crystal	symmetry	system	functional	remark	result
tetragonal B2CRh2Tb	I4/mmm	-	GGA-PBEsol	-	ΔEf -0.6 eV/atom
tetragonal AgAu15In4	P4/mmm	neutral vacant In site (site 2 of 2), 40-atom simulation cell, with respect to the elemental phases	r2SCAN meta-GGA	-	ΔEf 0.8 eV
tetragonal Al3Zr2(110) surface	P4/m	film 4.7 angstroms in thickness	GGA-PBEsol	-	work function φ 3.7 eV
monoclinic Fe4Mn2Ni5Pd	P2/m	Re at the Mn position, 1 in every 4 substituted	HSE12s	-	density of states within about 0.4 eV of the Fermi energy 0.301 states/eV per atom; spin polarization near the Fermi level -21.92 %; total magnetic moment per cell 48.09 Bohr magnetons; largest atomic spin magnetic moment 4.091 Bohr magnetons
hexagonal AlC3Ta4	P63/mmc	Ge at the C position (site 1 of 2), Ge doping level: 16.7%	PBEsol+SOC	-	density of states within about 0.4 eV of the Fermi energy 0.439 states/eV per atom
trigonal Bi2SY3(11-20) surface	P-3m1	film 8.4 angstroms in thickness	HSEsol	-	density of states within about 0.2 eV of the Fermi energy 0.303 states/eV per atom
BaMgS2	-	(001)-cut slab, about 9 Å thick, orientation given in the ordered crystal's axes, with strontium in place of the outermost barium	DFT-LDA	-	theoretical energy band gap 2.3 eV
MgPd2Ga	P4/mmm	Zn substituting for Ga, 1 in 8	GGA-PBEsol	doubtful: it relaxed to a cell whose proportions differ from the given one's by over 8%	density of states within about 0.4 eV of the Fermi energy 0.385 states/eV per atom